(110) zinc-blende ZnO surface, 8.1 Å thick layer | PBEsol | mean distance to the closest neighbouring atom 1.916 Å | distance between the top and bottom atomic planes of the slab 6.467 Å | shortest interatomic contact 1.851 Å
(110) chalcopyrite magnesium germanium phosphide surface, 4.1 Å thick layer | HSE06@PBE | electron affinity 4.03 eV
TaW2Si6 [C2/m] | PBEsol | D(E) averaged from about 0.2 eV below to about 0.2 eV above E_F 0.239 states/eV per atom
Ni3Al4 [C2/m] | PBEsol | lattice parameter a 11.32 Å | cell length b 3.843 Å | unit cell dimension c 4.742 Å | ρ 4.803 g/cm^3 | mean distance to the closest neighbouring atom 2.392 Å | lattice parameter β (conventional cell) 107.8 °
PtIrSi2 [Pmn21], (100) surface, 7.1 Å film | PBE+rVV10L (remark: doubtful: it includes the strain energy of another functional's geometry) | γ_surf 2.26 J/m²
TaNbS2Se2 [No. 12], two-dimensional (2D) nanosheet, layer count 1 | PBE+D3(BJ) | heat of formation -0.85 eV/atom
HfZrS2Te2 [Pm], sheet, 2 layers | optB88-vdW | theoretical E_gap 0.00 eV
CdHg2Te3, (010) film, about 14 Å thick ({110} on the underlying cubic axes), with S for the outermost Te | HSE06 | theoretical E_gap 0.83 eV
(010) Sc4AlGaN6 surface [No. 12], 9.2 Å thick layer | r2SCAN | theoretical E_gap 1.40 eV
cobalt (Co) [No. 227], (001) surface, 4.3 Å thick layer | PBEsol | mean distance to the closest neighbouring atom 2.249 Å | distance between the top and bottom atomic planes of the slab 3.184 Å | shortest interatomic contact 2.166 Å
TaNb3N4O4 [No. 8] | MACE-MPA-0 (machine-learned potential) | isotropic aggregate V_S 3.159 km s⁻¹ | Debye temperature from elastic constants 438.9 K
SnSiGe2 [No. 6], antimony substitutional on germanium (Sb_Ge) (site 4 of 6), 16.7% Sb substitution | PBE | D(E) averaged from about 0.4 eV below to about 0.4 eV above E_F 0.255 states/eV per atom